1. the reaction HfHCpCl2* → HfHCpCl* + Cl* on Hf/N-terminated HfN(100): rev-vdW-DF2 Hf-Cl distance in the transition state (breaking bond) 3.42 Å, magnitude of the transition state's imaginary frequency (rigid slab) 51 cm-1, net Bader charge on the adsorbate in the transition state -0.98 e, zero-point correction to the forward barrier -0.02 eV